Calculated properties

Calculations on (Sc, W) co-doped rutile TiO<sub>2</sub> with 2 Sc and 1 W on Ti sites in 16 formula units (lowest arrangement found, stress-free, space group Cm, the ideal rutile cell's axes a ≤ b, single domain at 0 K and fixed strain) with GGA-PBEsol (remark: the same calculation in r2SCAN+rVV10 missed its lab check; the rutile cell can't hold a distortion that may lower it; functionals disagree on how polar it is; undoped rutile TiO2 comes out much too soft) yield a mean static permittivity of 222, a static permittivity along a of 224, a static permittivity along b of 224 and a static permittivity along c of 218. With r2SCAN+rVV10 with PBEsol's Born charges and ε∞, we obtain for a perovskite-type BaTiO<sub>3</sub>/CaTiO<sub>3</sub> superlattice with (001) interfaces (1 and 1 cation planes in turn, stress-free, space group Pmm2, pseudocubic axes a ≤ b, single domain at 0 K and fixed strain) (remark: this method missed its lab check; the cell is polar, so this may be a frozen ferroelectric's response) a mean static permittivity of 93.2, a static permittivity normal to the layers of 131, a static permittivity along a of 123, a static permittivity along b of 26.3 and a static permittivity along c of 131. With r2SCAN+rVV10, we obtain for polar Pca2₁ HfO<sub>2</sub> containing Ba on 6.25% of cation sites together with compensating O-site vacancies on 3.12% of O sites ((111) film at +2% biaxial strain, one quasi-random Hf30Ba2O62 cell) (remark: not checked against measurements) a mean static permittivity (at fixed strain) of 27.4, a static permittivity normal to the film (at fixed strain) of 26.9, a mean optical permittivity of 4.66, a static permittivity along the long axis a (at fixed strain) of 21.7, a static permittivity along b (at fixed strain) of 25.9 and a static permittivity along the polar axis c (at fixed strain) of 34.5. With GGA-PBEsol, we obtain for monoclinic Hf<sub>0.5</sub>Zr<sub>0.5</sub>O<sub>2</sub>:Se (P21/c, Se on 1.56% of anion sites) (stress-free, one quasi-random Hf16Zr16O63Se cell) a mean static permittivity (at fixed strain) of 20.4, a lowest principal static permittivity (at fixed strain) of 16.6, a middle principal static permittivity (at fixed strain) of 21.2 and a highest principal static permittivity (at fixed strain) of 23.5.